r2SCAN+D3(BJ)+SOC run on Ca2Rh6GaSnGe2 (P-6m2) finished: N(E) within ~0.4 eV of EF = 0.454 states/eV per atom